reaction Ru(Me-amd)* + O* → Ru(CH3NC(CH2)NCH3)* + OH* on Ru(10-11), Me-amd: N,N'-dimethylacetamidinate / optB88-vdW//rev-vdW-DF2 (remark: the same calculation in rev-vdW-DF2 missed its lab check; the barrier may be too low, as DFT didn't follow the whole path) / energy barrier measured from the isolated adsorbed reactants: 0.98 eV
MoCl₄* + H* → MoCl₃* + HCl* step on the (321) surface of Mo / rev-vdW-DF2 (remark: this method missed its lab check; probably too high; only an estimate, as no saddle converged; a reactant or product has no intact minimum) / energy barrier measured from the isolated adsorbed reactants: 2.87 eV